First-principles data

Within PBEsol on r2SCAN+rVV10 geometries, an MFM capacitor at V = 0 (film: Pca21 HfO2 (001), both electrodes: WN (0001) with N termination) (8-cation-layer monodomain film, abrupt interfaces, NiAs-type WN electrodes strained to match, cubic fluorite as the polarization reference) (remark: not checked against measurements; the electrode is strained by up to 6.7%; an electrode reconstructed) is found to have an electric field across the film thickness (negative when opposing the polarisation) of 17.6 MV/cm. a wurtzite Zn0.67Mg0.33O(0001) capacitor with B-terminated ZrB2(0001) electrodes under short-circuit boundary conditions (film thickness: 8 cation planes, alloy order: zigzag minority-cation chains, electrodes: AlB2-type ZrB2 strained to the film, interfaces: abrupt, single domain) was studied in PBEsol on r2SCAN+rVV10 geometries (remark: not checked against measurements; carriers spilled into the film in r2SCAN+rVV10, so barriers and fields reflect a pinned band edge, not the interface), where its electric field across the film thickness (negative when opposing the polarisation) equals 10.6 MV/cm. Within TASK on r2SCAN+rVV10 geometries, an MFM capacitor at V = 0 (film: Pca21 Hf0.5Zr0.5O2 (001), both electrodes: TiN (111) with Ti termination) (8 cation layers thick, ordered alloy, rock-salt TiN strained to match the film, abrupt interfaces, single domain, polarization referenced to cubic fluorite, 1/2 extra F per outermost cation at the top interface, polarization pointing away from that interface) (remark: not checked against measurements) is found to have an electric field across the film thickness (negative when opposing the polarisation) of -2.0 MV/cm. Within RPBE on r2SCAN+rVV10 geometries, a shorted capacitor of polar (Pca21) Hf0.5Zr0.5O2 (001) on Ti-ended TiN(111) and under Ta-ended TaN(111) (8 cation planes thick, ordered alloy, rock-salt TiN and rock-salt TaN strained to fit the film, abrupt single-domain model, polarization counted from cubic fluorite, polarized away from the top interface) (remark: not checked against measurements; an electrode reconstructed; the film became distorted at an interface) is found to have an electric field across the film thickness (negative when opposing the polarisation) of -3.4 MV/cm. Within r2SCAN+rVV10, (0001)-oriented wurtzite Al0.67Sc0.33N between shorted (110)-oriented molybdenum electrodes (8 cation planes thick, ordered alloy with zigzag chains of the rarer cation, bcc Mo strained to fit the film, abrupt single-domain model, with Ru in place of the metal of the electrode's first plane at its top interface, polarized toward the top interface) (remark: not checked against measurements; an electrode reconstructed) is found to have an electric field across the film thickness (negative when opposing the polarisation) of 1.4 MV/cm. Within LDA on r2SCAN+rVV10 geometries, the TiN/Al0.67Sc0.33N/TiN stack in short circuit ((0001)-oriented wurtzite film, Ti-terminated (111) electrodes) (thickness 8 cation planes, minority-cation zigzag chains, B1 TiN at the film's in-plane lattice, abrupt single-domain model, top electrode's interfacial metal atoms all swapped for Mo, P pointing down, away from the top interface) (remark: not checked against measurements; the electrode is strained by up to 5.6%; an electrode reconstructed) is found to have an electric field across the film thickness (negative when opposing the polarisation) of 4.2 MV/cm. a shorted metal-ferroelectric-metal structure of Pca2_1 ZrO2(001) with Mo(110) as top and bottom electrodes (8 cation planes thick, bcc Mo strained to fit the film, abrupt single-domain model, polarization counted from cubic fluorite, with 1/2 H added for each outermost cation at its top interface, polarized away from the top interface) was studied in RPBE on r2SCAN+rVV10 geometries (remark: not checked against measurements), where its electric field across the film thickness (negative when opposing the polarisation) equals -0.7 MV/cm. Within PBEsol on r2SCAN+rVV10 geometries, (0001)-oriented wurtzite AlN between shorted (111)-oriented vanadium electrodes (8-cation-layer monodomain film, abrupt interfaces, body-centered cubic vanadium strained to match) (remark: not checked against measurements; an electrode reconstructed) is found to have an electric field across the film thickness (negative when opposing the polarisation) of -1.6 MV/cm. a shorted metal-ferroelectric-metal structure of Pca2_1 Hf0.5Zr0.5O2(001) with W(110) as top and bottom electrodes (8 cation planes thick, ordered alloy, bcc W strained to fit the film, abrupt single-domain model, polarization counted from cubic fluorite, with W in place of all the outermost cations and 1 O added for each outermost cation at its top interface, polarized toward the top interface) was studied in LDA on r2SCAN+rVV10 geometries (remark: not checked against measurements), where its electric field across the film thickness (negative when opposing the polarisation) equals 0.0 MV/cm. an MFM capacitor at V = 0 (film: Pca21 HfO2 (001), both electrodes: TiN (111) with N termination) (8-cation-layer film, NaCl-type TiN coherently strained to it, single domain, atomically abrupt interfaces, cubic fluorite as the polarization reference) was studied in TASK on r2SCAN+rVV10 geometries (remark: not checked against measurements; an electrode reconstructed), where its electric field across the film thickness (negative when opposing the polarisation) equals 11.8 MV/cm. Within TASK on r2SCAN+rVV10 geometries, a shorted metal-ferroelectric-metal structure of Pca2_1 Hf0.5Zr0.5O2(001) with Mo(110) as top and bottom electrodes (8 cation planes thick, ordered alloy, bcc Mo strained to fit the film, abrupt single-domain model, polarization counted from cubic fluorite, with 1/2 O removed and 1/2 F added for each outermost cation at its top interface, polarized toward the top interface) (remark: not checked against measurements) is found to have an electric field across the film thickness (negative when opposing the polarisation) of 0.4 MV/cm. an MFM capacitor of tetragonal (P4mm) KNbO3 (001) with its Ir-terminated IrAl(001) top and bottom electrodes shorted (16 cation planes thick, ending in NbO2 below and KO above, CsCl-type IrAl strained to fit the film, abrupt single-domain model, polarized toward the top interface, reached by spontaneous reversal from the opposite polarity) was studied in PBEsol on r2SCAN+rVV10 geometries (remark: not checked against measurements; the electrode is strained by up to 6.1%; sensitive to the k-mesh; carriers spilled into the film in r2SCAN+rVV10, so barriers and fields reflect a pinned band edge, not the interface), where its electric field across the film thickness (negative when opposing the polarisation) equals -1.2 MV/cm. a shorted capacitor of tetragonal (P4mm) PbZr0.5Ti0.5O3 (001) between Ir-ended IrAl(001) electrodes (17 cation planes thick, ending in PbO, ordered alloy, CsCl-type IrAl strained to fit the film, abrupt single-domain model) was studied in LDA on r2SCAN+rVV10 geometries (remark: not checked against measurements; the electrode is strained by up to 5.7%), where its electric field across the film thickness (negative when opposing the polarisation) equals 0.0 MV/cm. Within RPBE on r2SCAN+rVV10 geometries, (0001)-oriented wurtzite Al0.67Sc0.33N between shorted (110)-oriented tungsten electrodes (8 cation planes thick, ordered alloy with zigzag chains of the rarer cation, bcc W strained to fit the film, abrupt single-domain model, with 2/3 N added for each outermost cation at its top interface, polarized away from the top interface) (remark: not checked against measurements; an electrode reconstructed) is found to have an electric field across the film thickness (negative when opposing the polarisation) of -2.5 MV/cm. Within RPBE on r2SCAN+rVV10 geometries, a shorted capacitor of wurtzite AlN (0001) between Ru(0001) electrodes (8 cation planes thick, hcp Ru strained to fit the film, abrupt single-domain model, with 1 N added for each outermost cation at its top interface, polarized away from the top interface) (remark: not checked against measurements) is found to have an electric field across the film thickness (negative when opposing the polarisation) of -0.3 MV/cm. a shorted capacitor of wurtzite ZnO (0001) between V-ended VN(111) electrodes (8 cation planes thick, rock-salt VN strained to fit the film, single domain) was studied in r2SCAN+rVV10 (remark: not checked against measurements; an electrode reconstructed; an interface reacted; carriers spilled into the film in r2SCAN+rVV10, so barriers and fields reflect a pinned band edge, not the interface), where its electric field across the film thickness (negative when opposing the polarisation) equals 7.1 MV/cm.